First-principles data

At the HSE06 hybrid DFT level, an N vacancy with added 2 H near the interface of Si3N4 on the polar faces of Al0.25Ga0.75N (1.2 Å into the amorphous Si3N4 from interface 1, the metal face, (0001), of Al0.25Ga0.75N against Si3N4) (remark: one site in one model) shows a net spin moment of the cell at charge +1 of 0.00 Bohr magnetons. At the LAK on r²SCAN geometries level, an In atom (bonded to 5 O at 2.03 to 2.24 Å) in amorphous In-Ga-Zn oxide (In:Ga:Zn = 2:1:2) (defect-free, quenched sample 7) (remark: such values missed their lab check, which had only other elements; a learned potential made the glass) shows a ¹¹⁵In C_Q of -301 MHz. According to HISS, N-on-O substitutional defect near the amorphous Al2O3/amorphous InGaZnO4 heterointerface (at a depth of 2.7 Å in amorphous InGaZnO4 from interface 2, with 1 Ga, 2 In and 1 Zn nearest neighbors) (remark: one site in one model; a metastable level in HSE06; the glass itself may hold the carrier; the defect moves or rebonds away from this site; a nearby site is lower; a lower state of another sort isn't counted; includes a wider rearrangement of the stack; not converged with the cell's size; an unsure charge correction; the same calculation in HSE06 missed its lab check) has a (+4/+3) charge transition level above the VBM of amorphous InGaZnO4 of 3.50 eV. At the harmonic transition-state theory on rev-vdW-DF2 level, the reaction Ir(EtCp)(chd)* → Ir(EtCp)* + chd* on Ir(211) precovered with 7.7 NH per nm² (1.82 nm² cell, chd: 1,3-cyclohexadiene) (remark: this method missed its lab check on clean surfaces' barriers; an adsorbate's ring lies on the surface, and has nearly left its metal; the barrier may be too high, as the path starts above the reactants' lowest state; may be too fast, as any rise to the separated fragments isn't counted) shows a log10(kf/s⁻¹) at 200 °C of 1.2, a log10(kf/s⁻¹) at 300 °C of 3.3 and a log10(kf/s⁻¹) at 400 °C of 4.7. According to r2SCAN meta-GGA, Na on Zn's site at the perfect screw dislocation in ZnTe [F-43m] (Burgers vector 1/2⟨110⟩, line along ⟨110⟩, lowest core structure found, one defect per 17.3 Å of line) has a shortest interatomic distance to Na at the core in charge state -1 of 2.94 angstrom, a net atomic charge of Na at the dislocation core from Löwdin population analysis, charge state -1 of 0.60 e, a distance from the dislocation core center to the most stable site, q = -1 of 2.5 angstrom and an excess Voronoi cell volume in the defect-free core at its preferred segregation site (charge state -1) of 0.4 %. According to r²SCAN molecular dynamics, a recoiling B atom in BN [F-43m] (bonded to 4 N, 184-atom cell at 0 K, kicked along [0.34 0.92 -1], 49° from pointing at a bonded neighbour, on a line that passes 0.6 Å from the B atom 2.5 Å ahead, one trajectory after a recoil of 74 eV) has a PKA displacement at t = 22.65 fs of 3.60 angstrom, a PKA displacement at t = 34.66 fs of 3.02 angstrom, a PKA displacement at t = 51.6 fs of 2.91 angstrom, a PKA displacement at t = 75.95 fs of 3.12 angstrom, a PKA displacement at t = 115.38 fs of 3.03 angstrom and a PKA displacement at t = 171.25 fs of 2.83 angstrom. According to DFT (PBEsol), an Ir monomer at a close-packed step on Pt(100) (remark: the same calculation in r2SCAN+rVV10 missed its lab check on metal adatoms; the adatom is metastable, as it's lower once it enters or rearranges the surface; functionals disagree on its spin) has a step-foot adsorption energy, E_ads = E(slab+atom) − E(slab) − E(atom) of -6.992 eV. According to rev-vdW-DF2, CH2 on Rh(111) with 1.9 preadsorbed MeCp ligands per nm² (supercell area of 1.57 nm²) (remark: this method missed its lab check on clean surfaces) has an E_form using CH4 gas and H2 gas as references of 0.76 eV. According to RPBE on r²SCAN geometries, the recoil ejection of W from the surface of H/W(110) at a coverage of 10.6 atoms/nm² (surface-normal outward recoil, W with 10 W-W / 3 W-H bonds to the surface, 1.06 Å below the topmost atom, lateral cell 0.85 nm², 0 K) (remark: the same calculation in r2SCAN missed its lab check on differences between elements' cohesive energies; the free atom's calculated spin isn't the real one's) has a vertical dissociation energy for removing a neutral tungsten atom at fixed geometry of 9.59 eV. According to DD-PBE0 on HSE06 geometries, Zr replacing Hf next to Ta replacing Hf in ferroelectric orthorhombic hafnium oxide (charge -1, spin 1, about C1 symmetry, nucleus: O with 2 Hf at 2.03 to 2.10 Å and 1 Zr at 2.16 Å, 3.56 Å from the atom with the most spin) (remark: the electron may be partly the host's own) has an isotropic hyperfine parameter a for ¹⁷O of -5.68 MHz, a ¹⁷O anisotropic hfi parameter (A∥ − a)/2 of -1.27 MHz, a ¹⁷O CQ of 1.62 MHz and a site spin magnetisation (Voronoi-cell integration) of 0.030 electrons. At the rev-vdW-DF2 level, the band of the O-H stretch of hydrogen-bonded OH bonded to two Al (the lower in wavenumber of 2 such; one mode per cell) at the reacting site after the step O-SiMe3* + AlMe3 → O-AlMe2* + SiMe4 (earlier: SiMe3(NMe2) binds at O-H and loses NMe2 as HNMe2) on hydroxylated α-Al2O3(0001), with 15.3 bridging OH per nm² (1.4 nm² cell) (remark: such values missed their lab check in r2SCAN+rVV10; the product may have lower forms) shows a harmonic normal-mode frequency of 3479 1/cm. At the RPBE//rev-vdW-DF2 level, Cl_ad on the Si-terminated Mo3Si(110) slab already carrying 17.7 Mo adatoms per nm² (supercell area of 1.35 nm²) (remark: the same calculation in rev-vdW-DF2 missed its lab check on clean surfaces) shows an Ead (negative = bound) of -4.74 eV and an adsorption energy relative to that on the clean surface (positive = destabilized) of -1.87 eV. According to rev-vdW-DF2//r²SCAN+rVV10, the reaction Ba* + 2 F* + Ga(NMe2)3(g) → Ba vacancy + BaF(NMe2)(g) + GaF(NMe2)2(g) at a top Ba atom (originally bonded to 7 F) on (111)-oriented BaF2 surface (1.48 nm² supercell) (remark: r2SCAN+rVV10 missed its lab check on which materials etch) has a net reaction energy per atom removed of 6.45 eV. According to rev-vdW-DF2, the band of the symmetric C-H stretch of CH3 bonded to Si (3 modes per cell) at the reacting site before the step O-SiMe3* + GaMe3 → O-GaMe2* + SiMe4 (earlier: SiMe3(NMe2) binds at O-H and loses NMe2 as HNMe2) on α-cristobalite SiO2(101) surface with 4.9 single silanol groups per nm² (1.6 nm² surface cell) (remark: not checked against measurements) has an infrared band strength per cell for out-of-plane polarisation of 2.5 km/mol. At the HSE06 (partly with r²SCAN force constants) + T-matrix and Boltzmann transport level, Co replacing Zn in zincite (zinc oxide) (defect conc. 1E20/cm3, q = +1, 4 unpaired e⁻, excl. free-carrier scattering) (remark: the same calculation in r2SCAN missed its lab check on dopants that give free carriers; the defect's scattering is probably a little low; leaves out scattering by the defect's spin or reorientation; the change in the bonds probably reaches beyond the atoms calculated; the longest shear waves are probably too slow) shows a mean phonon-defect scattering rate at 0.5 THz (force-constant perturbation only) of 0.0075 ns⁻¹ and a mean phonon-defect scattering rate at 1 THz (force-constant perturbation only) of 0.092 ns⁻¹. At the G₀W₀@r²SCAN + r²SCAN relaxation energies level, P in an interstitial position in cubic zinc sulfide (remark: a lower state may be missing; a charge may not be stable; the host's gap may be too narrow; not converged with the cell's size; not checked against measurements) shows a trap level Et − Ev (+2/+1) of 0.83 eV. According to r²SCAN-D4/SMD//B3LYP-D4, the hydrolysis of the Si-Si bond in SiF3-SiH2SiH3 (a cluster model of silicon) in aqueous solution (3 additional explicit water molecules, pure water, associative mechanism) (remark: this method missed its lab check; the change with temperature is unreliable) has a decadic logarithm of the Eyring–Polanyi rate per bond in s⁻¹ at 80 °C in neat water of 0.5 and a decadic logarithm of the Eyring–Polanyi rate per bond in s⁻¹ at 160 °C in neat water of 1.3. At the HSE06 hybrid DFT level, an N atom (bonded to 4 Ga at 1.89 to 2.01 Å; 2.8 Å from the defect's centre; 1.4 Å into the GaN from the interface at the Ga face (0001) of GaN) at an O vacancy with added F (charge 0; spin moment 1 μB; 1.0 Å into the amorphous SiO2 from the interface at the Ga face (0001) of GaN) in a stack of slab of GaN with SiO2-covered polar faces (remark: one small model of the interface) shows a ground-state IAO charge of N of -0.87 e. At the optB86b-vdW on r²SCAN geometries level, Li diffusion by exchange with a vacancy in PtAl2 (platinum dialuminide) [Fm-3m] (Al-site substitutional–vacancy pair, vacancy also on the Al site) (remark: the same calculation in r2SCAN missed its lab check) shows an extrinsic diffusion activation energy (fixed vacancy concentration) of 0.89 eV. According to r2SCAN meta-GGA, Zn in an interstitial position in Ta5N6 [P6_3/mcm] has a Zn Bader charge of 1.23 e, a μ(Zn) of 0 Bohr magnetons, a trace of the relaxation volume tensor of 5.3 Å3 and a minimum Zn-N distance of 2.15 angstrom. At the RPBE + dilute-defect thermodynamics level, Al6Re [Cmcm] (0.2 at.% Re-rich) (remark: the same calculation in r2SCAN missed its lab check on diffusion in compounds; a lower path may exist; may not be converged with the cell's size) shows a Q_eff (Re vacancy, ∥ c, 300 °C), formation plus migration of 6.72 eV. At the HISS level, V_O containing one H in a-SnO2 (remark: a learned potential made the glass; not checked against measurements; leaves out levels buried in the valence band; some of its traps are shallow in r2SCAN, and may ionise in a larger cell) shows a σ_sites of the occupied KS defect level, charge -1 of 0.57 eV. At the rev-vdW-DF2 level, the reaction Cu(P(CH3)3)(acac)* → Cu(CH3C(O)CHC(CH2)O)(P(CH3)3)* + H* on Al-terminated θ-CuAl2(001) precovered with 16.4 H per nm² (1.83 nm² cell, acac: acetylacetonate) (remark: this method missed its lab check on clean surfaces' barriers; the surface itself rearranges; the layer rearranges into a higher form than its reference, and a lower one may exist; may include a further rebuilding of the surface; a lower path, on which other bonds change too, may exist) shows a transition-state energy referenced to the vapour-phase reactant of -0.12 eV. At the ωB97M-V//ωB97X-D3(BJ) level, the precursor complex in the gas-phase ligand metathesis of Ti(CH3)Cl3 with AlH(CH3)2 giving TiH(CH3)Cl2 and Al(CH3)2Cl (singlet state) (remark: not checked against measurements) shows a ΔH(298 K) relative to separated reactants of -41.9 kJ/mol.